DFT results

With DFT (PBE), we obtain for Mo2WTa (space group Fm-3m) (remark: doubtful: it includes the strain energy of another functional's geometry) an enthalpy of formation of -0.1 eV atom⁻¹.